Simulation summary

Calculations on Ni substituting for Co (site 4 of 4) in TiTa2Co9 (P4/mmm) (11.1% Ni) with PBEsol yield a lattice parameter a of 3.584 Å, a length of lattice vector c of 10.62 Å, a ⟨d⟩ from the doped site to its 12 NNs of 2.506 Å and a relative change in volume per atom of 0.248 %.

Calculations on VSnO4 (I41md) with PW91 (remark: doubtful: it includes the strain energy of another functional's geometry) yield an E_form of -1.95 eV per atom.